First-principles data

| formula | case | theory | adsorbate charge state from Bader charge analysis (net charge, electron gain negative) [e] | vacuum-level change caused by the adsorbate [eV] |
|---|---|---|---|---|
| H2S adsorbed on InP(100)-(2×2), ending in P dimers with one H each | coverage 0.72 per nm², intact | r²SCAN+rVV10 | -0.01 | -0.16 |